{"formula": "AcPdSb", "sg": "F-43m", "xc": "hybrid DFT (HSE06)", "calculated direct band gap [eV]": 1.29}
{"formula": "RuRh2AgZn4", "sg": "I4/mmm", "xc": "DFT (r2SCAN)", "formation enthalpy [eV per atom]": -0.23}